Q: What does DD-PBE0 on HSE06 geometries give for a pair made of Al incorporated on the Ga sublattice and Ca incorporated on the Ga sublattice (Al_Ga–Ca_Ga) in wurtzite GaN [P63mc, hexagonal] (charge +1, spin 1, about C1 symmetry, nucleus: Ga with 4 N at 1.93 to 1.96 Å, 1.96 Å from the atom with the most spin) (remark: the isotropic part lacks core polarization)?
A: The A_iso(⁶⁹Ga) is -48.4 MHz and the axial hyperfine coupling constant b of ⁶⁹Ga (with A∥ = a + 2b) is 1.17 MHz.